Simulation summary

orthorhombic lithium orthogermanate in #63, Sb substitutional on Ge (SbGe), on 1 of 4 sublattice sites; DFT (PBE); net spin magnetic moment per cell: 1 μ_B; highest spin moment of any atom: 0.160 μ_B